S at the Σ11 (113)[1-10] symmetric tilt grain boundary in fcc Rh, one solute atom per 0.84 nm² / r2SCAN (remark: this method missed its lab check) / minimum segregation energy over all sites, relative to a substitutional site in bulk Rh (negative if bound) -0.64 eV